Simulation summary

Crystal & Space group & Case & Functional & Computed E$_{gap}$ [eV] \\
\hline
Sr2TiRuO6 & I4/m, #87 & lattice parameters set to Sr2HfRuO6 values & r²SCAN & 0.00 \\